compound, system, method, remark, result
elementary step cyclo[C(CH2CH3)(O)CHCHCHCH]* → (EtCp)* + O* over Rh(211), -, RPBE//rev-vdW-DF2, -, activation barrier relative to the adsorbed reactant 0.66 eV
the reaction SiHN(CH3)2* → SiN(CH3)2* + H* on Si-terminated PtSi(011) (axes b < a < c), -, optB88-vdW//rev-vdW-DF2, the same calculation in rev-vdW-DF2 missed its lab check, activation barrier relative to the adsorbed reactant 0.45 eV
surface reaction Al(CH3CH(CH2)CH3)(Cp)(ads) → Al(Cp)(ads) + CH3CH(CH2)CH3(ads) on RhAl(110) with Al/Rh termination, -, optB88-vdW//rev-vdW-DF2, the same calculation in rev-vdW-DF2 missed its lab check, activation barrier relative to the adsorbed reactant 0.88 eV
*CHC(C)OH → *CHC(C)O + *H over Ir(211), -, optB88-vdW//rev-vdW-DF2, the same calculation in rev-vdW-DF2 missed its lab check, activation barrier relative to the adsorbed reactant 0.72 eV
CHCHCHCHCH(ads) → CHCHCHCCH(ads) + H(ads) on hexagonal MoSi2(10-11) (Si termination), -, optB88-vdW//rev-vdW-DF2, the same calculation in rev-vdW-DF2 missed its lab check, activation barrier relative to the adsorbed reactant 1.07 eV
conversion of adsorbed Ti(NH)F3 to adsorbed Ti(HF)NF2 on the N/Ti-terminated TiN(100) surface, -, rev-vdW-DF2, this method missed its lab check, activation barrier relative to the adsorbed reactant 2.44 eV
C–C bond cleavage (C2* → 2 C*) on the Si-terminated (111) surface of CoSi2, -, r2SCAN+rVV10//rev-vdW-DF2, "the same calculation in rev-vdW-DF2 missed its lab check; the saddle has no imaginary mode on a rigid slab; the barrier may be too low, as DFT didn't follow the whole path", activation barrier relative to the adsorbed reactant 2.28 eV
*SiBr3Cl → *SiBr2Cl + *Br on C54-TiSi2(111) (Si-terminated), -, RPBE//rev-vdW-DF2, "the reactant is unbound in this method, so this means little", activation barrier relative to the adsorbed reactant 0.63 eV
Cp(ads) → cyclo[CCHCHCHCH](ads) + H(ads) on the Ru(0001) surface, -, r2SCAN+rVV10//rev-vdW-DF2, the same calculation in rev-vdW-DF2 missed its lab check, activation barrier relative to the adsorbed reactant 0.90 eV
acetylacetonate ligand transfer to the Al/Co-terminated CoAl(110) surface (AlH(acac)* → AlH* + acac*), acac: acetylacetonate, optB88-vdW//rev-vdW-DF2, the same calculation in rev-vdW-DF2 missed its lab check; a much lower path may exist; an earlier saddle may be higher, activation barrier relative to the adsorbed reactant 1.98 eV
dissociation of adsorbed MoF6 into adsorbed MoF5 and F on NH-precovered Mo(110) (5.3 NH per nm²), lateral cell area: 1.12 nm², optB88-vdW//rev-vdW-DF2, "the same calculation in rev-vdW-DF2 missed its lab check on clean surfaces' barriers; the layer rearranges into a higher form than its reference, and a lower one may exist; DFT didn't follow the whole path; the saddle is mainly another motion than the bond's breaking", activation barrier relative to the adsorbed reactant 0.05 eV
surface reaction SiOCH3* → CH3O* + Si* on the Si-terminated NbSi2(10-12) surface, -, r2SCAN+rVV10//rev-vdW-DF2, the same calculation in rev-vdW-DF2 missed its lab check, activation barrier relative to the adsorbed reactant 1.11 eV
splitting of Ti(CH3)Cl* into TiCl* and CH3* on the Al3Ti(110) surface with aluminum as the outermost layer, -, optB88-vdW//rev-vdW-DF2, the same calculation in rev-vdW-DF2 missed its lab check, activation barrier relative to the adsorbed reactant 0.84 eV
reaction Al(CH3)2(Cp)* → Al(CH3)2* + (Cp)* on Al/Sc-terminated Al3Sc(111), -, rev-vdW-DF2, this method missed its lab check, "activation barrier relative to the adsorbed reactant 0.16 eV; apparent activation barrier, referenced to the gas-phase reactant -1.21 eV"
the reaction CHCHC* → CCHC* + H* on Co(0001), -, rev-vdW-DF2, this method missed its lab check, activation barrier relative to the adsorbed reactant 0.62 eV
"decomposition Ir(CH2CHCH2)3* → Ir(CH2CHCH2)2(CH2CHCH)* + H* over Si-terminated IrSi(011), indexed with b < a < c", -, optB88-vdW//rev-vdW-DF2, the same calculation in rev-vdW-DF2 missed its lab check, "activation barrier relative to the adsorbed reactant 1.11 eV; apparent activation barrier, referenced to the gas-phase reactant -1.29 eV"
reaction HiPr-amd* → iPr-amd* + H* on Co/Si-terminated CoSi(100), "HiPr-amd: N,N'-diisopropylacetamidine, iPr-amd: N,N'-diisopropylacetamidinate", optB88-vdW//rev-vdW-DF2, the same calculation in rev-vdW-DF2 missed its lab check, "activation barrier relative to the adsorbed reactant 0.63 eV; apparent activation barrier, referenced to the gas-phase reactant -1.36 eV"
reaction cyclo[CCHCHCHCH]* → CHCHCHCHC* on Ni/Si-terminated NiSi(010) (axes b < a < c), -, r2SCAN+rVV10//rev-vdW-DF2, the same calculation in rev-vdW-DF2 missed its lab check, activation barrier relative to the adsorbed reactant 1.45 eV
dissociation of adsorbed CHCCHCC to adsorbed CCCHCC and H on Sc/Si-terminated ScSi(010) (unit cell with c < a < b), -, optB88-vdW//rev-vdW-DF2, the same calculation in rev-vdW-DF2 missed its lab check, activation barrier relative to the adsorbed reactant 0.90 eV
CH3I* dissociation to CH3* + I* over the Ru/Si-terminated CsCl-type RuSi(110) slab, -, rev-vdW-DF2, this method missed its lab check, "activation barrier relative to the adsorbed reactant 0.87 eV; apparent activation barrier, referenced to the gas-phase reactant 0.03 eV"
reaction Ni(tmeda)Cl2* → Ni(CH3N(CH3)CH2CHN(CH3)CH3)Cl2* + H* on Si-terminated NiSi2(111), tmeda: tetramethylethylenediamine, r2SCAN+rVV10//rev-vdW-DF2, "the same calculation in rev-vdW-DF2 missed its lab check; may be bound too weakly, as this method favours another spin; a much lower path may exist; it probably has a faster way to split", "activation barrier relative to the adsorbed reactant 3.00 eV; apparent activation barrier, referenced to the gas-phase reactant 1.64 eV"
dissociation of adsorbed CCHCHCHCC into adsorbed CCCHCHCC and H on the Al/Ni-terminated NiAl(110) surface, -, optB88-vdW//rev-vdW-DF2, the same calculation in rev-vdW-DF2 missed its lab check, activation barrier relative to the adsorbed reactant 1.12 eV
*CCHCHCHCO → *CCHCHCHC + *O over Ni(111), -, rev-vdW-DF2, this method missed its lab check, activation barrier relative to the adsorbed reactant 0.85 eV
the reaction CH3C(CH)NC(CH3)(O)NC(CH2)CH2* → CH3C(CH)NC(CH3)O* + CH2C(CH2)N* on Cu(111), -, rev-vdW-DF2, this method missed its lab check, activation barrier relative to the adsorbed reactant 0.34 eV
bond scission in HfI2* yielding HfI* + I* on Si-terminated HfSi(210) (axes chosen so that b < c < a), -, rev-vdW-DF2, this method missed its lab check; the top lies below the separated reactants or products, activation barrier relative to the adsorbed reactant 0.93 eV
reaction Mo((CH3)3CNH)((CH3)3CN)(NH2)* → Mo((CH3)3CN)2(NH2)* + H* on Mo/N-terminated β-Mo2N(001), -, r2SCAN+rVV10//rev-vdW-DF2, "the same calculation in rev-vdW-DF2 missed its lab check; the program warned about an electronic state; the barrier may be too low, as DFT didn't follow the whole path", activation barrier relative to the adsorbed reactant 0.83 eV
splitting of SiBr2CH3* into CH3* and SiBr2* on the TaSi2(10-12) surface with silicon as the outermost layer, -, r2SCAN+rVV10//rev-vdW-DF2, the same calculation in rev-vdW-DF2 missed its lab check, activation barrier relative to the adsorbed reactant 0.84 eV
Al–CH3CH(CH2)CH3 bond cleavage in Al(CH3CH(CH2)CH3)2Cl* giving Al(CH3CH(CH2)CH3)Cl* + CH3CH(CH2)CH3* on the Al termination of Al3Ta(110), -, r2SCAN+rVV10//rev-vdW-DF2, the same calculation in rev-vdW-DF2 missed its lab check; a pose with a barely broken bond is lower; the top lies below the separated reactants or products, activation barrier relative to the adsorbed reactant 0.12 eV
the reaction H2O* → OH* + H* on W(110), -, rev-vdW-DF2, this method missed its lab check, "activation barrier relative to the adsorbed reactant 0.46 eV; apparent activation barrier, referenced to the gas-phase reactant -0.27 eV"
surface reaction NHNH(a) → NHN(a) + H(a) on the N termination of ε-TaN(10-11), -, optB88-vdW//rev-vdW-DF2, the same calculation in rev-vdW-DF2 missed its lab check, "activation barrier relative to the adsorbed reactant 1.31 eV; apparent activation barrier, referenced to the gas-phase reactant -3.24 eV"
reaction cyclo[CH(SiH2)CHCHCHCH]* → cyclo[CH(SiH)CHCHCHCH]* + H* on Si-terminated TiSi(210) (axes b < c < a), -, r2SCAN+rVV10//rev-vdW-DF2, the same calculation in rev-vdW-DF2 missed its lab check, activation barrier relative to the adsorbed reactant 0.37 eV
elementary step CHOH* → COH* + H* on the Ni-terminated (100) surface of δ-Ni2Si (axes b < a < c), -, optB88-vdW//rev-vdW-DF2, the same calculation in rev-vdW-DF2 missed its lab check, activation barrier relative to the adsorbed reactant 0.84 eV